First-principles data

Calculations on a 4-atom Cu cluster on TiN(111), with a full layer of O in the places of the next N, and H on one O in three (lowest form found, unreacted with the surface) with r²SCAN+rVV10 (remark: this method missed its lab check; the intact adatom is only metastable; an idealized termination) yield a cluster binding energy per atom vs. separated adatoms on the surface (positive = bound) of 1.15 eV and a reaction energy for cluster(N) → cluster(N−1) + isolated adatom, all adsorbed of 1.34 eV.
With GGA-PBEsol, we obtain for an adsorbed tantalum cluster of 5 atoms on clean distorted cubic TaN(100) (lowest-lying isomer found, unreacted with the support) (remark: the same calculation in r2SCAN+rVV10 missed its lab check; rests on an intact structure that is metastable against reacting with the surface; a soft, vacancy-free slab, unlike the real crystal) a cluster binding energy per atom vs. separated adatoms on the surface (positive = bound) of 1.73 eV, a reaction energy for cluster(N) → cluster(N−1) + isolated adatom, all adsorbed of 1.66 eV, a per-atom energy with the bulk metal as zero of 1.46 eV, a per-atom atomisation energy of the adsorbed cluster into gas-phase atoms, leaving the clean slab of 7.47 eV and a splitting energy into 3-atom + 2-atom adsorbed clusters of 2.63 eV.